Calculated properties

Nb$_5$V$_4$O$_{12}$ in Pmn2$_1$ by r²SCAN+U → V/N 11.3 Å3/atom
LaMg$_3$Sb$_5$Se$_6$S$_6$ in Cm, (0 0 1) surface by r2SCAN → surface energy 0.12 J/m^2
MgMnGe$_3$O$_8$ in P6$_3$mc by r²SCAN+U → incompressibility 162 GPa
RbAuZn in P$\bar{3}$m1 by LDA → formation enthalpy -0.12 eV/atom
GaGeAs in Pmn2$_1$ by Boltzmann equation in r²SCAN+rVV10 → ratio of coherence conductivity κ$_c$ to total lattice thermal conductivity κ$_L$ at 300 K (BTE with the r2SCAN functional) 1.09 %, r2SCAN Boltzmann-transport lattice thermal conductivity anisotropy (highest/lowest direction) at 300 K 1.11, lattice thermal conductivity along the least conductive direction at 300 K (BTE, r2SCAN) 34.72 W/(m K), mean phonon Γ/ω at 300 K (r2SCAN BTE) 0.51 %, mean phonon thermal conductivity κ$_{ph}$ at 300 K calculated using r2SCAN with van der Waals corrections 36.0 W/(m K)
CuAlSi$_2$As$_4$ in P$\bar{4}$2c, (1 0 3) surface by r2SCAN → surface energy 0.83 J/m^2
LaAlTeO$_6$ in P$\bar{6}$c2 by r2SCAN → orientationally averaged coefficient of linear thermal expansion α$_L$ at 300 K from fully quasiharmonic r²SCAN calculations 4.6 10⁻⁶/K, absolute ratio of negative- to positive-Grüneisen mode contributions to thermal expansion at 300 K, calculated with r²SCAN 2 %, ratio of lattice thermal conductivity to coefficient of linear thermal expansion at 300 K (r2SCAN) 2.58 MW/m
ScTc$_2$SiC in Cmcm by r2SCAN → modulus of rigidity (G) 77 GPa, Young's modulus E 203 GPa